When InGaWO6 (space group P-31c) is calculated with SCAN+rVV10 (remark: doubtful: it includes the strain energy of another functional's geometry), the formation energy per atom is -2.12 eV atom⁻¹. When RhCu11 (space group C2/m) is calculated with GGA-PBEsol, the lowest optical-branch frequency at the BZ center (negative for an imaginary mode) is 110.7 1/cm. When ZrTaSiGe (space group Pmmm) is calculated with GGA-PBEsol, the atomic volume is 17.0 A^3/atom. We ran GGA-PBEsol on Ta2AgO6 (space group P-1) and found that its atomic volume is 13.2 A^3/atom. When YSc2InN4 (space group Cm) is calculated with SOGGA11, the atomic volume is 12.5 A^3/atom. We ran PBEsol+DMFT on Y5NiSe4 (space group I4/m) and found that its largest paramagnetic-state d-shell local moment at long times is 0.044 Bohr magnetons, its max. instantaneous d moment is 1.015 Bohr magnetons and its quasiparticle mass enhancement factor m*/mb is 1.022. We ran MACE-MPA-0 (machine-learned potential) on CuNi5Sb2 (space group I4/mmm) and found that its formation energy per atom is -0.10 eV atom⁻¹. When Mg5BeS3Se3 (space group P3m1) is calculated with PBE0, the calculated band gap Eg is 4.53 eV.